First-principles data

At the GGA-PBEsol level, a Ni-for-Al substitution in w-AlN (charge -1, 2 unpaired electrons) (remark: from a small supercell, whose images affect the defect strongly; sensitive to a small gap between the defect's levels) shows a Ni–N stretching force constant for the 2 nearest N neighbors of 4.9 eV/Å², a Ni–N stretching force constant for the 3rd nearest N atom of 6.0 eV/Å² and a Ni–N stretching force constant for the 4th nearest N atom of 5.1 eV/Å².